Crystal  Symmetry  Case  Theory  Electronic DOS in a window of about ±0.2 eV centered on the Fermi energy [states/eV per atom]
In2AgP  Cmcm  in the Na2AgP lattice  r²SCAN  0.386